r2SCAN on r2SCAN+rVV10 geometries run on bare Mo(110), surface Mo atom (bonded to 10 Mo, and to Al of the adsorbate; level with the adsorbate-free surface's top heavy atom; one of 2 alike) beside reacted AlCl3 (split into AlCl (on Mo) and 2 × Cl (on Mo)), coverage 0.89 per nm² (remark: other products may be lower) finished: Bader charge of Mo (ground state) = -0.34 e, Bader charge of Mo (with the core hole, counting its charge) = -0.80 e, range of the initial-state Mo 3d5/2 shifts over the like atoms (highest less lowest) = 0.24 eV
DFT-r2SCAN run on single interstitial Mo atom in a-Ta4N, geometry-optimized from the largest cavities, site average (remark: a learned potential made the glass) finished: Bader charge of Mo (at the easiest hop's saddle) = -0.05 e, Bader volume of Mo (at the easiest hop's saddle) = 17.8 Å³, magnetic moment of Mo (at the easiest hop's saddle) = 0.0 μB, distance from Mo to its nearest atom (at the easiest hop's saddle) = 2.20 Å